Calculated properties

With rev-vdW-DF2, we obtain for the reaction Al(CH3CH(CH2)CH3)3* → Al(CH3CH(CH2)CH3)2* + CH3CH(CH2)CH3* on Al/Ni-terminated NiAl(110) precovered with 1.8 (Cp) per nm² (lateral cell area: 1.64 nm²) (remark: the saddle has no imaginary mode on a rigid slab; getting through the layer probably has a higher barrier) a Al-C distance in the transition state (breaking bond) of 2.87 Å, a net Bader charge on the adsorbate in the transition state of 0.13 e and a zero-point correction to the forward barrier of -0.02 eV.